## Ga1 In2 Sb3 (space group C2/m), substitutional Zn impurity at the Ga site, 1 in 4
HSE06 hybrid DFT results
substitution energy: 0.09 eV